DFT results

According to DFT (PBEsol), Y$_3$In$_4$AlN$_8$ in C222 (+4.5% uniaxial strain along [100]) has an energy relative to the unstrained cell of 16.48 meV/atom and a uniaxial stress, positive in tension of 8.831 GPa.
At the PET-OMAD-S (machine-learned potential) level, a two-dimensional structure of Hf$_2$Se$_3$Te (+0.8% biaxial strain in its plane) shows an energy relative to the unstrained cell of 1.003 meV/atom and a mean in-plane stress, positive in tension of 0.491 N/m.
At the PET-OMat-S (machine-learned potential) level, NbMoN$_2$ in P-6m2 (+6.75% shear strain between [0001] and [1-100]) shows an energy relative to the unstrained cell of 36.38 meV/atom and a shear stress of 16.12 GPa.
According to PET-OMat-S (machine-learned potential), rock-salt scandium(III) nitride in Fm-3m (-3% biaxial strain in the (001) plane, other dimensions held) has an energy relative to the unstrained cell of 34.54 meV/atom and a mean in-plane stress, positive in tension of -17.40 GPa.
According to DFT-LDA, mercury monochloride in I4/mmm (-2% biaxial strain in the (100) plane) has an energy relative to the unstrained cell of 2.269 meV/atom and a mean in-plane stress, positive in tension of -0.729 GPa.
At the rev-vdW-DF2 level, aluminium nitride (+3.6% biaxial strain in the (0001) plane, other dimensions held) shows an energy relative to the unstrained cell of 39.30 meV/atom and a mean in-plane stress, positive in tension of 15.30 GPa.
At the DFT (PBEsol) level, PtPdSe$_4$ in P2$_1$/c (-3% biaxial strain in the (010) plane, other dimensions held) shows an energy relative to the unstrained cell of 15.46 meV/atom and a mean in-plane stress, positive in tension of -3.979 GPa.
According to MACE-MPA-0+D3(BJ) (machine-learned potential), hexagonal gadolinium sesquioxide (-1% uniaxial strain along [11-20]) has an energy relative to the unstrained cell of 0.366 meV/atom and a uniaxial stress, positive in tension of -0.804 GPa.
According to DFT (PBEsol), a two-dimensional structure of ZrTi$_2$SnS$_8$ (+4% biaxial strain in its plane) has an energy relative to the unstrained cell of 28.61 meV/atom and a mean in-plane stress, positive in tension of 3.036 N/m.
According to DFT-LDA, aluminum(III) oxide in R3m (+0.8% uniaxial strain along [0001]) has an energy relative to the unstrained cell of 0.623 meV/atom and a uniaxial stress, positive in tension of 2.935 GPa.
At the SevenNet-0 (machine-learned potential) level, HfGeSi$_2$O$_8$ in I-4m2 (-1% biaxial strain in the (110) plane) shows an energy relative to the unstrained cell of 2.053 meV/atom and a mean in-plane stress, positive in tension of -3.196 GPa.
At the DFT (PBE) level, silicon(IV) oxide in C2 (+1% biaxial strain in the (001) plane) shows an energy relative to the unstrained cell of 1.043 meV/atom and a mean in-plane stress, positive in tension of 1.162 GPa.
According to MACE-MPA-0 (machine-learned potential), BaSrZrTiO$_6$ in F-43m (-2% biaxial strain in the (001) plane) has an energy relative to the unstrained cell of 11.82 meV/atom and a mean in-plane stress, positive in tension of -7.169 GPa.
According to PET-OMat-S (machine-learned potential), a two-dimensional structure of WMoSe$_3$Te (+0.75% uniaxial strain along a shortest lattice vector) has an energy relative to the unstrained cell of 0.520 meV/atom and a uniaxial stress, positive in tension of 0.668 N/m.
According to PET-OMat-S (machine-learned potential), TaWN$_2$ in Pmm2 (+3% biaxial strain in the (100) plane, other dimensions held) has an energy relative to the unstrained cell of 46.77 meV/atom and a mean in-plane stress, positive in tension of 21.86 GPa.
According to EAM (force field), CoAu$_2$Ag in C2/m (+1.6% uniaxial strain along [100], other dimensions held) has an energy relative to the unstrained cell of 2.817 meV/atom and a uniaxial stress, positive in tension of 3.557 GPa.
At the SevenNet-l3i5+D3(BJ) (machine-learned potential) level, Sn$_3$S$_5$Se in P3m1 (+3% uniaxial strain along [0001]) shows an energy relative to the unstrained cell of 1.422 meV/atom and a uniaxial stress, positive in tension of 0.600 GPa.
At the GFN1-xTB (tight binding) level, Ga$_2$AlAs$_3$ in Cm (-1.5% uniaxial strain along [100]) shows an energy relative to the unstrained cell of 1.294 meV/atom and a uniaxial stress, positive in tension of -1.182 GPa.
At the MACE-MPA-0+D3(BJ) (machine-learned potential) level, TaNbP2 in Imm2 (+1.5% uniaxial strain along [010]) shows an energy relative to the unstrained cell of 3.453 meV/atom and a uniaxial stress, positive in tension of 4.866 GPa.
At the rev-vdW-DF2 level, plumbous oxide in Pmn2$_1$ (+0.8% biaxial strain in the (010) plane) shows an energy relative to the unstrained cell of 0.355 meV/atom and a mean in-plane stress, positive in tension of 0.556 GPa.
According to DFT (PBEsol), CuAlTe2 in P3m1 (-0.5% biaxial strain in the (0001) plane) has an energy relative to the unstrained cell of 0.528 meV/atom and a mean in-plane stress, positive in tension of -0.572 GPa.
At the SevenNet-l3i5+D3(BJ) (machine-learned potential) level, In$_6$WO$_{12}$ in R-3 (+0.5% uniaxial strain along [1-100]) shows an energy relative to the unstrained cell of 0.137 meV/atom and a uniaxial stress, positive in tension of 0.691 GPa.
According to DFT (r2SCAN), La$_2$Y$_2$Lu$_2$O$_9$ in P3m1 (+2.4% uniaxial strain along [0001], other dimensions held) has an energy relative to the unstrained cell of 4.261 meV/atom and a uniaxial stress, positive in tension of 3.924 GPa.
At the PET-OMat-S (machine-learned potential) level, TiWAs$_2$ in Imm2 (-0.5% biaxial strain in the (010) plane) shows an energy relative to the unstrained cell of 0.616 meV/atom and a mean in-plane stress, positive in tension of -1.151 GPa.